Simulation summary

SevenNet-0 (machine-learned potential) gives Cd4SnSiO8 (P2/m) (remark: doubtful: the cell and its end members may not have kept one structure) an energy of mixing from Cd2SnO4 and Cd2SiO4 in the Pbam structure of 20.66 meV/atom.